Computed values

compound & symmetry & system & theory & remark & result & experimental value \\
\hline
MoO2Se & #123 & at p = 15 GPa & revTPSS & doubtful & DOS within ~0.2 eV of EF 0.144 states/eV per atom & - \\
Co7GeSi & #156 & - & r²SCAN+rVV10 & - & DOS within ~0.2 eV of EF 0.773 states/eV per atom; spin polarisation of the electronic states near the Fermi level -55.73 %; maximum atom-resolved spin moment 1.871 μB & - \\
CuCo2AlO4 & C2/m & +0.75% biaxial strain in the (001) plane & DFT (PBEsol) & - & DOS within ~0.2 eV of EF 0.340 states/eV per atom; E_strain 1.159 meV/atom; half-trace of the in-plane stress tensor (compression negative) 2.706 GPa & - \\
FeB-type PtY & - & uniaxial strain ε = -2.4% along [001] & DFT (PBE) & - & DOS within ~0.2 eV of EF 0.575 states/eV per atom & - \\
strontium lanthanum tantalum arsenide (Sr2LaTaAs4) & #12 & - & r2SCAN meta-GGA & - & DOS within ~0.2 eV of EF 0.151 states/eV per atom & - \\
intermetallic AlCu & #123 & +0.75% (001) biaxial strain & vdW-DF-cx & - & DOS within ~0.2 eV of EF 0.317 states/eV per atom; Fermi velocity averaged over the Fermi surface 9.492 10⁵ m/s; E_strain 0.639 meV/atom; half-trace of the in-plane stress tensor (compression negative) 0.987 GPa & - \\
titanium manganese indium arsenide (Ti3Mn3InAs) & #38 & - & DFT-LDA & - & DOS within ~0.2 eV of EF 0.927 states/eV per atom; spin polarisation of the electronic states near the Fermi level -19.49 %; maximum atom-resolved spin moment 2.018 μB & - \\
cobalt nickel silicide (CoNiSi4) & #166 & uniaxial strain ε = +1.5% along [0001] & DFT-LDA & - & DOS within ~0.2 eV of EF 0.208 states/eV per atom & - \\
elemental selenium & #221 & - & DFT-LDA & - & DOS within ~0.2 eV of EF 0.485 states/eV per atom; Fermi velocity averaged over the Fermi surface 16.32 10⁵ m/s & - \\
tantalum niobium nitride (TaNbN2) & #187 & - & LDA+SOC & - & DOS within ~0.2 eV of EF 0.193 states/eV per atom; Fermi velocity averaged over the Fermi surface 4.595 10⁵ m/s & - \\
intermetallic FeNi & #166 & - & PW91 & - & DOS within ~0.2 eV of EF 0.819 states/eV per atom; Fermi velocity averaged over the Fermi surface 3.724 10⁵ m/s; spin polarisation of the electronic states near the Fermi level -59.30 %; maximum atom-resolved spin moment 2.543 μB & Fe0.5Ni0.5 (alloy, Fm-3m): ordered moment 2.6 μB (for Fe, neutron diffraction and magnetometry) \\
tantalum titanium cobalt silicide (TaTi2CoSi4) & #47 & - & DFT (PBEsol) & - & DOS within ~0.2 eV of EF 0.819 states/eV per atom & - \\